Computed values

crystal  case  functional  remark  initial-state In 1s binding energy relative to the average for indium in the defect-free film [eV]  initial-state In 1s core-level binding energy shift relative to the same atom in the defect-free structure [eV]
amorphous-phase InGaZnO4  In atom (bonded to 5 O; to 6 O without the defect; 2.65 Å from the defect) at an O vacancy holding one H (charge -1; as H on metal; the missing O was bonded to 1 In, 1 Ga and 2 Zn; nearest metals Zn at 1.9 Å, Zn at 2.1 Å, In at 2.7 Å, Ga at 2.7 Å and Zn at 3.1 Å)  r²SCAN  not checked against measurements; a learned potential made the glass; metals trap two of the electrons, and in HSE06 such forms are almost never as stable as charge +1; without the cell's charged background, about 0.2 eV higher per unit of positive charge; with the core hole its sign may differ  -0.02  0.04